Calculated properties

compound & space group & case & theory & surface energy [J/m2] \\
\hline
Zr2Ag3 & P4/nmm & (100) surface, 3.5 Å film & GGA-PBEsol & 1.77 \\